DFT results

Task: estimate the r2SCAN result for Sc4Mn2Zn3C3 (C2/c).
Answer: formation enthalpy -0.4 eV per atom

Q: What does r2SCAN give for La2Cu2In (P4/mbm)?
A: The elastic modulus c11 is 78.8 GPa, the elastic modulus c12 is 51.1 GPa, the elastic modulus c13 is 53.2 GPa, the elastic modulus c33 is 81.2 GPa, the elastic modulus c44 is 30.9 GPa and the elastic modulus c66 is 27.4 GPa.

Q: What does r2SCAN+rVV10 give for C2H5ClZn (Pbca)?
A: The hole DOS mass m_dh is 13 m0, the 300 K effective density of valence-band states N_V is 1.2e+21 cm⁻³ and the ΔE(VB1–VB2) is 0.00 eV.

Task: estimate the r2SCAN+rVV10 result for Ag5InCl12 (P-1).
Answer: average Bader charge of Ag 0.80 e, average Bader charge of In 1.73 e and average Bader charge of Cl -0.48 e

Task: estimate the r2SCAN result for Sc4PdZnGa2 (R-3m).
Answer: calculated VBM–CBM gap 0.0 eV

Q: What does r2SCAN give for SrCdAsF (P4/nmm)?
A: The r²SCAN energy gap without spin-orbit interaction is 1.38 eV.

Q: What does r2SCAN+rVV10 shifted to the HSE06 gap give for GaSnI2Cl (Cmcm)?
A: The calculated onset energy in excess of the band gap E_g is 0.26 eV, the optical absorption edge at 10 μm⁻¹ (direct transitions only) is 3.01 eV, the direct optical absorption coefficient α at λ = 589 nm is 0.00 per μm and the theoretical maximum power conversion efficiency of a 0.5 μm thick solar cell from direct absorption is 9.1 %.

Q: What does HSE06 give for RbAgPu2Cl8 (P2/m)?
A: The calculated smallest direct band-gap energy E_g,dir is 3.46 eV.

Q: What does r2SCAN give for DyMn2 (Fd-3m)?
A: The formation enthalpy is -0.1 eV per atom.

Q: What does r2SCAN give for 193Ir Mössbauer spectroscopy of CaRhIrAl2 (P4/nmm)?
A: The chemical isomer shift of Ir relative to iridium metal is 1.81 mm/s.

Q: What does HSE06 give for monophosphate tungsten bronze W5O11(PO4)2 (P2_1/c)?
A: The calculated VBM–CBM gap is 0.0 eV.

Q: What does r2SCAN give for Sr3YTi2O9 (P-3m1)?
A: The average Bader volume of Sr is 17.0 Å^3, the average Bader volume of Y is 11.5 Å^3, the average Bader volume of Ti is 6.7 Å^3 and the average Bader volume of O is 14.0 Å^3.

Task: estimate the r2SCAN+rVV10 result for NaMnBi (P4/nmm).
Answer: first-neighbor distance r(Mn–Bi) 2.85 Å and first-neighbor distance r(Na–Bi) 3.25 Å

Task: estimate the r2SCAN result for LaAu2Al2 (I4/mmm) (remark: metallic, and in good metals electrons carry most of the heat).
Answer: bulk modulus divided by modulus of rigidity 2.76, longitudinal sound velocity v_L 4.03 km s⁻¹, S-wave velocity V_S 1.99 km s⁻¹, Debye sound velocity v_D 2.24 km s⁻¹, Θ_D 242 K and κ_ph,min 0.59 W m⁻¹ K⁻¹

Q: What does r2SCAN give for Ba3In4Al2 (C2/m)?
A: The Ba 5d projected DOS at the Fermi level (states/eV per Ba atom) is 0.55, the In 5s projected DOS at the Fermi level (states/eV per In atom) is 0.007, the In 5p projected DOS at the Fermi level (states/eV per In atom) is 0.58 and the Al 3p projected DOS at the Fermi level (states/eV per Al atom) is 0.38.

Q: What does r2SCAN give for Sr2CoGa3 (P63/mmc)?
A: The V/N is 22 Å³ per atom.